With r²SCAN, we obtain for monoclinic HfZrSn<sub>2</sub>Se<sub>8</sub> (C2, no. 5) (under biaxial strain of -2% in the (010) plane) a mean electron effective mass of 0.56 electron masses.
With PET-MAD-S 1.6 (machine-learned potential), we obtain for hexagonal Zn<sub>2</sub>Ag<sub>3</sub>In<sub>3</sub> (P-6m2, no. 187) a shear modulus (Hill average) of 15.02 GPa, a Young's modulus (Hill average) of 41.66 GPa, an elastic constant C11 of 68.01 GPa, an elastic constant C12 of 51.67 GPa, an elastic constant C13 of 53.55 GPa and an elastic constant C33 of 119.3 GPa.